DFT results

the transition state of the gas-phase abstraction Ga(C2H5)3 + Cl → Ga(CH3CH)(C2H5)2 + HCl, doublet path by ωB97X-D3(BJ) -> modulus of the imaginary frequency ω‡ 178 cm⁻¹, r(Ga–Cl) for the extra bond linking the two reactants 2.83 Å, Ga-Cl Mayer bond order (extra bond between the reactants) 0.23, Hirshfeld charge of the first reactant fragment 0.13 e, net spin population (α − β) on the first reactant moiety 0.85
the transition state of the gas-phase protolysis W(OH)Cl4 + H2O → W(OH)2Cl3 + HCl, doublet path by ωB97X-D3(BJ) -> modulus of the imaginary frequency ω‡ 577 cm⁻¹, Hirshfeld charge of the first reactant fragment -0.04 e, net spin population (α − β) on the first reactant moiety 0.99